Calculated properties

When the aqueous cleavage of the Si-Cl bond of Si(SiH3)3-Cl (a cluster model of silicon after a halogen's etch) by water (6 further explicit waters, in pure water, direct path with no adduct) is calculated with ωB97M-V/SMD//B3LYP-D4 (remark: this method missed its lab check; the change with temperature is unreliable), the Gibbs energy barrier at 80 °C (largest rise from the reactants or any minimum reached first) is 41.0 kJ/mol, the log10 of the Eyring rate per bond in s⁻¹ (80 °C, in pure water) is 6.8, the Gibbs energy barrier at 160 °C (largest rise from the reactants or any minimum reached first) is 54.7 kJ/mol and the log10 of the Eyring rate per bond in s⁻¹ (160 °C, in pure water) is 6.4.